Within DFT-r2SCAN, Ag$_{5}$Cu$_{3}$ (Amm2) (uniaxial strain ε = -1.6% along [010]) is found to have a DOS within ~0.2 eV of E$_{F}$ of 0.259 states/eV per atom and a uniaxial tensile stress (negative in compression) of -1.492 GPa.
Zr$_{3}$ReAl$_{3}$Si$_{2}$ (P$\bar{6}$2m) (uniaxial strain ε = +3% along [0001]) was studied in DFT-HSE06, where its DOS within ~0.2 eV of E$_{F}$ equals 0.431 states/eV per atom, its strain energy equals 9.441 meV/atom and its uniaxial tensile stress (negative in compression) equals 6.130 GPa.